HfZrO4 in P21, (001) surface, 15.7 Å film
functional: DFT (PBEsol)
ionization energy: 3.81 eV

In₃NAs₂ in No. 44, (100) slab, thickness t = 6.0 Å
functional: DFT (PBEsol)
ionization energy: 5.02 eV

RuAl₂ in No. 139, neutral aluminum-on-ruthenium antisite defect, 27-atom simulation cell, Al-rich chemical potentials
functional: SevenNet-l3i5 (machine-learned potential)
formation enthalpy: 0.29 eV

CdZn₃S₄ in No. 156
functional: DFT (PBE)
lattice parameter along the a axis: 3.919 Å
unit-cell edge length c: 12.94 Å